When the reaction [C5H7O2]* + Mo(MeCp)(CO)2(NO) → [C5H7O2]Mo(MeCp)(CO)(NO)* + CO (Mo(MeCp)(CO)2(NO) = dicarbonyl(methylcyclopentadienyl)(nitrosyl)molybdenum) at a full inhibitor layer of acetylacetone (enol) (bound by Hacac → C5H7O2* + ½ H2; 3.4 per nm²) on bare (100) face of TiN (1.78 nm² slab cell, gas phase at 10 Pa) is calculated with transition-state theory on r²SCAN+rVV10 (remark: not checked against measurements; from a constrained structure, not a true saddle; its electronic state is in doubt; the final products' energy is unknown; with estimated vibrations), the log10(r_net / s⁻¹) per site at 150 °C, competing reactions neglected is -42.1, the log10(r_net / s⁻¹) per site at 250 °C, competing reactions neglected is -34.7 and the log10(r_net / s⁻¹) per site at 350 °C, competing reactions neglected is -29.7.
When an Al atom (bonded to 2 C and Cl, and to O of the surface) of intact adsorbed AlMe2Cl on α-SiO2(0001) (quartz) with 9.7 geminal Si–OH groups per nm² (adsorbate coverage of 0.70 per nm²) is calculated with r²SCAN ΔSCF on r²SCAN+rVV10 geometries (remark: not checked against measurements), the Al 2p3/2 core-electron binding energy shift (ΔCEBE) relative to Al attached to 2 C and Cl in an isolated (CH3)2AlCl molecule is -1.55 eV, the initial-state part of the Al 2p3/2 shift (relative to Al bonded to 2 C and Cl in gaseous AlMe2Cl) is -0.71 eV and the final-state (screening) part of the Al 2p3/2 shift (relative to Al bonded to 2 C and Cl in gaseous AlMe2Cl) is -0.84 eV.